Calculated properties

Co₂PtAl₃ in P3m1, no. 156 was studied in EAM (force field) (remark: doubtful: it relaxed to a cell whose proportions differ from the given one's by over 8%), where its VRH shear modulus G equals 42.00 GPa, its Young's modulus E in the Hill approximation equals 110.9 GPa, its elastic modulus C11 equals 199.4 GPa, its elastic modulus C12 equals 98.49 GPa, its elastic modulus C13 equals 68.24 GPa and its elastic modulus C33 equals 112.6 GPa.
Within r2SCAN, MnFe4Co2Ni in I4/mmm is found to have an aggregate compressional wave velocity VP of 6.142 km/s, a speed of sound (shear waves, polycrystal) of 3.406 km/s and a ΘD (elastic) of 498.9 K.
Within r2SCAN, Fe5B2Si in I4/mcm (at 3 GPa) is found to have a density of electronic states g(E) within roughly 0.4 eV on either side of the Fermi level of 0.566 states/eV per atom, a spin polarization around the Fermi energy of -39.26 % and a maximum local spin moment of 2.462 μ_B.
Sn4NO in I41md was studied in r2SCAN, where its formation energy per atom equals 0.14 eV/atom.
GeI2 in P63mc was studied in PBEsol, where its electron effective mass m* equals 0.28 m₀.
Within PBEsol, Hf₂SiGeO₈ in Cmmm, no. 65 is found to have a speed of sound (shear waves, polycrystal) of 4.041 km/s and a ΘD (elastic) of 612.1 K.
Within rev-vdW-DF2, PdNb2S6 in C2/m (+2% uniaxial strain along [010], other dimensions held) is found to have a density of electronic states g(E) within roughly 0.2 eV on either side of the Fermi level of 0.145 states/eV per atom.
Within LDA, Ba₂Ag₂Pd₂Sb₃ in I4̄m2, no. 119 (remark: doubtful: it includes the strain energy of another functional's geometry) is found to have a formation energy per atom of -0.60 eV/atom.
Within r2SCAN+rVV10, Hf4NbWSe6Te6 in P1 is found to have a mean atomic volume of 26.9 Å³ per atom.
Na₂CuBi₃ZrS₈ in C2/m, no. 12 was studied in PBEsol, where its electron effective mass m* equals 0.26 m₀.
Within LDA, Zr3Ru2Cu in Cmmm (remark: doubtful: it includes the strain energy of another functional's geometry) is found to have a formation energy per atom of -0.43 eV/atom.
Within vdW-DF3-opt1, zinc diselenide (ZnSe₂) in Fm3̄m, no. 225 is found to have a calculated E_gap of 0.00 eV.
Mo₃RuIrPt in Amm2, no. 38 (+2.4% [001] uniaxial strain) was studied in r2SCAN, where its density of electronic states g(E) within roughly 0.4 eV on either side of the Fermi level equals 0.763 states/eV per atom and its axial stress under uniaxial loading (tensile positive) equals 7.191 GPa.
Within PBEsol, Fe₂PtPdNi₄ in P4/mmm, no. 123 is found to have an incompressibility of 224 GPa.
barium metagermanate (BaGeO₃) in R3̄m, no. 166 (cell parameters taken from BaSiO₃) was studied in rigid-ion Morse (force field), where its elastic modulus C44 equals 67.18 GPa, its Hill-averaged Poisson ratio equals 0.300, its aggregate compressional wave velocity VP equals 6.465 km/s, its speed of sound (shear waves, polycrystal) equals 3.454 km/s and its ΘD (elastic) equals 497.4 K.
Within PET-MAD-S 1.6 (machine-learned potential), Cs2SeI6 in Fm-3m is found to have a VRH shear modulus G of 5.10 GPa, a Young's modulus E in the Hill approximation of 13.09 GPa, an elastic modulus C11 of 14.18 GPa, an elastic modulus C12 of 8.02 GPa, an elastic modulus C44 of 7.15 GPa and a Hill-averaged Poisson ratio of 0.283.
TiMoCN in R3m (on the lattice of TiZrCN) was studied in MS-PBEl, where its calculated E_gap equals 0.00 eV.
Within r2SCAN, RhNi₇ in Fm3̄m, no. 225 is found to have a density of electronic states g(E) within roughly 0.2 eV on either side of the Fermi level of 1.201 states/eV per atom, a spin polarization around the Fermi energy of -74.15 % and a maximum local spin moment of 0.877 μ_B.
arsenic dioxide (AsO₂) in C2/c, no. 15 was studied in M06-HF, where its calculated E_gap equals 10.15 eV.
Within AM05, Ta₂MnPt₉ in P4/mmm, no. 123 is found to have a net spin moment of 0.41 μ_B/atom.
SrGaSiH in P3m1 (+2.4% biaxial strain in the (10-10) plane, other dimensions held) was studied in PET-MAD-S 1.6+D3(BJ) (machine-learned potential), where its minimum optical phonon frequency ω_min at the Γ point (imaginary modes negative) equals 118.5 1/cm.
C2H6Zn in P21/c was studied in PBEsol+D3(BJ), where its electron effective mass m* equals 1.05 m₀.
PdIr₂Si₂ in P3̄m1, no. 164 was studied in PET-OMat-S (machine-learned potential), where its minimum optical phonon frequency ω_min at the Γ point (imaginary modes negative) equals 112.3 1/cm.
Within r2SCAN, Au6CuAl2 in C2/m (+1.2% biaxial strain in the (001) plane) is found to have a mean atomic volume of 16.5 Å³ per atom.